## Al$_{4}$AgPd$_{3}$Y$_{2}$ [C222, no. 21], In$_{\mathrm{Pd}}$ defect (4-fold site), 1 in 9
GGA-PBEsol results
DOS within ~0.4 eV of E$_{F}$: 0.570 states/eV per atom

## Ti$_{2}$MgC [R-3m, no. 166], Si$_{\mathrm{C}}$ defect, 1 in 7
BLYP results
DOS within ~0.4 eV of E$_{F}$: 0.667 states/eV per atom